{"compound": "orthorhombic Ti3IrSi4", "space_group": "Pmc2_1", "system": "neutral silicon vacancy defect (site 1 of 4), relative to the pure elements, supercell of 32 atoms", "method": "PBE", "energy of formation [eV]": 1.17}